First-principles data

* ordered GaP0.8Sb0.2 (space group Imm2): SG4 V/N 21.4 Å³/atom
* ordered Hg0.5Cd0.5Te (space group Cm): r²SCAN lowest zone-center optical phonon frequency (negative if imaginary) 19.27 cm-1
* ordered Ga0.75Al0.25As0.75Sb0.25 (space group R3m): PET-MAD-S 1.6 (machine-learned potential) V/N 24.3 Å³/atom
* ordered In0.75Al0.25P0.75Sb0.25 (space group R3m): GGA-PBEsol lowest zone-center optical phonon frequency (negative if imaginary) 53.05 cm-1